DFT results

AlGeO3 in P-31m
functional: MACE-MPA-0 (machine-learned potential)
bulk modulus: 142 GPa

BaSr2Zn in I4/mmm
functional: HSE06
bulk modulus: 14 GPa

Sb4O7 in P-1
functional: PBEsol
bulk modulus: 52 GPa

MgCd2S2Te in P3m1
functional: SevenNet-l3i5 (machine-learned potential)
bulk modulus: 45 GPa

In4NP2As in #115
functional: GFN1-xTB (tight binding)
bulk modulus: 64 GPa

HfZr2Ti3N6 in #12
functional: PBEsol
remark: doubtful: it relaxed to a cell whose proportions differ from the given one's by over 8%
bulk modulus: 278 GPa

Mg9CdIn2 in #164
functional: PBEsol
bulk modulus: 42 GPa

SrAgIn in Imm2
functional: HSE06
bulk modulus: 40 GPa